Simulation summary

Within r2SCAN, Al7O3(PO4)5 in P1 is found to have a density of 2.48 g/cm³, an energy above competing phases of 40 meV/atom and a cohesive energy of 5.95 eV/atom. ReRuB₄ in Pmma was studied in r2SCAN, where its density equals 10.22 g/cm³, its energy above competing phases equals 8 meV/atom, its cohesive energy equals 6.78 eV/atom and its states at Fermi level equals 0.16 per eV per atom. Within r2SCAN, AgMg₂InS₄ in Cmmm is found to have a density of 4.39 g/cm³, an energy above competing phases of 46 meV/atom and a cohesive energy of 3.64 eV/atom. Within r2SCAN, Mg₃Al₄N₆ in P3̄m1 is found to have a density of 3.10 g/cm³, an energy above competing phases of 191 meV/atom and a cohesive energy of 4.88 eV/atom. Experimentally, Mg3Al4N6 (hexagonal) has a density of 3.1 g/cm³. Within r2SCAN, ZnMoN₂ in P6₃mc is found to have a density of 7.51 g/cm³, an energy above competing phases of 16 meV/atom and a cohesive energy of 4.58 eV/atom. Zn2HfTiN4 in Pc was studied in r2SCAN, where its density equals 6.78 g/cm³, its energy above competing phases equals 26 meV/atom and its cohesive energy equals 5.24 eV/atom. Within r2SCAN+rVV10, PtGeIrAsS₂ in Pca2₁ is found to have a density of 10.00 g/cm³, an energy above competing phases of 1 meV/atom and a cohesive energy of 5.20 eV/atom. Within r2SCAN+D4, TmYO₂Cl₂ in P3m1 is found to have a density of 5.27 g/cm³ and an energy above competing phases of 3 meV/atom.